Calculated properties

Si2N3H [Cmc21] was studied in r2SCAN, where its volume equals 10.0 A^3/atom.
Within r2SCAN, Li4InF7 [F-43m] is found to have a bulk modulus B0 of 59 GPa.
MnFe5 [P4/mmm] (double counting: fixed, bands: pbesol, kelvin: 600) was studied in PBEsol+DMFT at 600 K with a fixed double counting, where its magnetic-ion contribution to the states at the poorer edge of the DMFT gap (0 if there is no gap or a wide band sets it) equals 0.00 %.
Within r2SCAN, Sc4MgGa3 [R-3m] is found to have a density of 4.41 g/cc, an energy above the lowest-energy combination of other phases of 48 meV/atom, an atomisation energy per atom of 3.82 eV per atom and an electronic density of states at the Fermi level N(EF) of 0.52 per eV per atom.
BiIn3Te2 [I4/mmm] was studied in vdW-DF-cx, where its density equals 7.54 g/cc, its energy above the lowest-energy combination of other phases equals 16 meV/atom and its electronic density of states at the Fermi level N(EF) equals 0.36 per eV per atom.
Within r2SCAN, La5Ir2 [C2/c] is found to have a volume of 30.6 A^3/atom.
Within r2SCAN, Cs2KAsBr6 [Fm-3m] is found to have a bulk modulus B0 of 16 GPa.
Within r2SCAN, CaTiO3 [R-3] (spin polarisation off) is found to have an elastic shear modulus of 65.9 GPa and a modulus of elasticity in tension of 173 GPa. Measurements on CaTiO3 (perovskite, Pnma) find a shear modulus of 104 GPa (isotropic aggregate).
Within r2SCAN, BiNi4O8(0001) [R-3m] is found to have a surface energy γ of 0.30 J m⁻².
Within r2SCAN, Mn3C2 [R-3c] is found to have a net spin moment of 1.35 μB/atom.
VRu3 [P63/mmc] was studied in r2SCAN, where its density equals 10.94 g/cc, its energy above the lowest-energy combination of other phases equals 71 meV/atom, its atomisation energy per atom equals 6.01 eV per atom and its electronic density of states at the Fermi level N(EF) equals 1.25 per eV per atom.
Within r2SCAN, ThCN [C2/m] is found to have an elastic shear modulus of 37 GPa and a modulus of elasticity in tension of 99 GPa.
Within r2SCAN+rVV10, KBaP3O9 [P-1] is found to have a density of 3.29 g/cc, an energy above the lowest-energy combination of other phases of 19 meV/atom and an atomisation energy per atom of 5.48 eV per atom.
YSc3O6 [P21/m] was studied in r2SCAN, where its volume equals 11.5 A^3/atom.
Within r2SCAN, LiPtZn3(010) [Cmcm] is found to have an electron work function of 3.88 eV.
Within r2SCAN, CaHoNi2As2 [P63/mmc] is found to have an elastic shear modulus of 48 GPa and a modulus of elasticity in tension of 124 GPa.